Calculated properties

MgCu4Al (space group F-43m); PET-OMat-S (machine-learned potential); shear modulus (Hill average) 47.77 GPa; Young's modulus (Hill average) 125.2 GPa; elastic constant C11 156.5 GPa; elastic constant C12 87.12 GPa; elastic constant C44 59.19 GPa; Poisson's ratio (Hill average) 0.311
Ga2Al2As3Bi (space group No. 35); PET-OMAD-S (machine-learned potential); shear modulus (Hill average) 30.02 GPa; Young's modulus (Hill average) 76.46 GPa; Poisson's ratio (Hill average) 0.273; longitudinal speed of sound in a polycrystal 4.288 km/s; transverse speed of sound in a polycrystal 2.395 km/s; elastic Debye temperature 271.9 K
MoZnAl2 (space group No. 119); SevenNet-0 (machine-learned potential); shear modulus (Hill average) 22.19 GPa; Young's modulus (Hill average) 63.44 GPa; elastic constant C11 154.7 GPa; elastic constant C12 150.1 GPa; elastic constant C13 128.0 GPa; elastic constant C33 241.7 GPa
CdInAlO4 (space group Imma); GGA-PBEsol; shear modulus (Hill average) 59.21 GPa; Young's modulus (Hill average) 157.6 GPa; Poisson's ratio (Hill average) 0.331; longitudinal speed of sound in a polycrystal 6.124 km/s; transverse speed of sound in a polycrystal 3.078 km/s
Y3Zn2Al (space group P4/mmm); SevenNet-0 (machine-learned potential); shear modulus (Hill average) 20.17 GPa; Young's modulus (Hill average) 54.52 GPa; elastic constant C11 80.89 GPa; elastic constant C12 49.95 GPa; elastic constant C13 51.33 GPa; elastic constant C33 84.77 GPa
ordered Rb0.8Cs0.2H (space group No. 166); optB88-vdW; shear modulus (Hill average) 8.32 GPa; Young's modulus (Hill average) 21.37 GPa; elastic constant C11 27.19 GPa; elastic constant C12 10.77 GPa; elastic constant C13 11.86 GPa
Zn5MgS6 (space group No. 12); GGA-PBEsol; shear modulus (Hill average) 40.46 GPa; Young's modulus (Hill average) 104.4 GPa; Poisson's ratio (Hill average) 0.290; longitudinal speed of sound in a polycrystal 5.420 km/s; transverse speed of sound in a polycrystal 2.948 km/s
YNiGa (space group No. 194); GGA-PBEsol; shear modulus (Hill average) 31.30 GPa; Young's modulus (Hill average) 84.61 GPa; elastic constant C11 161.2 GPa; elastic constant C12 108.8 GPa; elastic constant C13 75.67 GPa; elastic constant C33 89.39 GPa
SnGe8Si3 (space group No. 25); PET-MAD-S 1.6 (machine-learned potential); shear modulus (Hill average) 39.45 GPa; Young's modulus (Hill average) 98.85 GPa; Poisson's ratio (Hill average) 0.253; Vickers hardness (empirical estimate) 5.957 GPa; longitudinal speed of sound in a polycrystal 5.035 km/s; transverse speed of sound in a polycrystal 2.896 km/s
KRbI2BrCl (space group No. 1); PET-MAD-S 1.6 (machine-learned potential); shear modulus (Hill average) 4.39 GPa; Young's modulus (Hill average) 11.64 GPa; highest zone-centre vibration of the computed cell 183.3 cm⁻¹; Poisson's ratio (Hill average) 0.326; longitudinal speed of sound in a polycrystal 2.270 km/s; transverse speed of sound in a polycrystal 1.154 km/s
SrSnP2O8 (space group C2/m); MACE-MPA-0 (machine-learned potential); shear modulus (Hill average) 42.59 GPa; Young's modulus (Hill average) 105.8 GPa; Poisson's ratio (Hill average) 0.241; longitudinal speed of sound in a polycrystal 5.643 km/s; transverse speed of sound in a polycrystal 3.295 km/s; elastic Debye temperature 451.6 K
Sc8Zr2ZnHg (space group No. 139); MACE-MPA-0 (machine-learned potential); shear modulus (Hill average) 30.85 GPa; Young's modulus (Hill average) 77.36 GPa; highest zone-centre vibration of the computed cell 195.8 cm⁻¹; energy of mixing from Sc4ZrZn and Sc4ZrHg in the P4/mmm structure 4.839 meV/atom; Poisson's ratio (Hill average) 0.254; longitudinal speed of sound in a polycrystal 4.403 km/s
Cd5SnS5Te (space group No. 156); MACE-MPA-0 (machine-learned potential); shear modulus (Hill average) 8.66 GPa; Young's modulus (Hill average) 24.86 GPa; elastic constant C11 75.87 GPa; elastic constant C12 56.76 GPa; elastic constant C13 47.89 GPa; elastic constant C33 125.2 GPa
Ba2N2Cl (space group No. 15); PET-OMAD-S (machine-learned potential); shear modulus (Hill average) 20.15 GPa; Young's modulus (Hill average) 51.47 GPa; highest zone-centre vibration of the computed cell 1309 cm⁻¹; Poisson's ratio (Hill average) 0.277; longitudinal speed of sound in a polycrystal 3.643 km/s; transverse speed of sound in a polycrystal 2.022 km/s
ordered LaAl0.75Ga0.25 (space group No. 8); MACE-MPA-0 (machine-learned potential) (remark: doubtful: the cell is unstable against strain in DFT); shear modulus (Hill average) 15.75 GPa; Young's modulus (Hill average) 41.42 GPa; Poisson's ratio (Hill average) 0.315; longitudinal speed of sound in a polycrystal 3.402 km/s; transverse speed of sound in a polycrystal 1.770 km/s; elastic Debye temperature 191.6 K
SrCu2SiS4 (space group No. 121); SevenNet-0 (machine-learned potential); shear modulus (Hill average) 14.74 GPa; Young's modulus (Hill average) 40.60 GPa; elastic constant C11 95.49 GPa; elastic constant C12 73.83 GPa; elastic constant C13 48.89 GPa; elastic constant C33 46.20 GPa